{"formula": "Ba3Fe2Sc2P2O5", "sg": "I4/mmm", "xc": "r²SCAN", "ρ [g cm⁻³]": 5.27, "decomposition energy ΔEd (compound minus competing phases) [meV/atom]": -10, "cohesive energy [eV per atom]": 5.69}
{"formula": "Na2CrTcO6", "sg": "No. 14", "xc": "r2SCAN+U", "shear modulus G [GPa]": 96, "Young modulus [GPa]": 234}
{"formula": "AgScIr2O6", "sg": "No. 2", "xc": "r²SCAN", "E_f [eV per atom]": -1.49}
{"formula": "PuCmFe4", "sg": "No. 164", "xc": "r²SCAN", "shear modulus G [GPa]": 13, "Young modulus [GPa]": 38}
{"formula": "Ni3NbO6", "sg": "P-1", "xc": "r2SCAN+U", "ρ [g cm⁻³]": 5.69, "decomposition energy ΔEd (compound minus competing phases) [meV/atom]": 88}
{"formula": "PbBi2MgO8", "sg": "No. 3", "xc": "r²SCAN", "cell volume per atom [Å^3/atom]": 12.9}
{"formula": "Na4Li7Cu3SnTe9", "sg": "No. 20", "xc": "HSEsol", "cell volume per atom [Å^3/atom]": 24.3}
{"formula": "RuSnSi2As5", "sg": "No. 99", "xc": "r2SCAN+rVV10", "ρ [g cm⁻³]": 5.85, "decomposition energy ΔEd (compound minus competing phases) [meV/atom]": 318, "cohesive energy [eV per atom]": 3.82, "electronic density of states at the Fermi level N(EF) [per eV per atom]": 0.41}
{"formula": "copper(I) telluride (Cu2Te)", "sg": "No. 14", "xc": "r2SCAN+rVV10", "net magnetization [Bohr magnetons per atom]": 0.00}
{"formula": "NaLiTi3(CN2)3N2", "sg": "No. 8", "case": "double counting: fixed, bands: r2scan, kelvin: 600", "xc": "r2SCAN+DMFT at 600 K with a fixed double counting", "spectral weight on magnetic ions normalised to the total at the poorer edge of the DMFT energy gap, assigned 0 if there is no gap or a broad band sets it [%]": 0.00}
{"formula": "SrCaTiO4", "sg": "P4/nmm", "case": "(001) surface", "xc": "r2SCAN+rVV10", "IP [eV]": 4.16}
{"formula": "Ti3Cr2MnGe3", "sg": "No. 38", "xc": "r²SCAN", "net magnetization [Bohr magnetons per atom]": 0.65}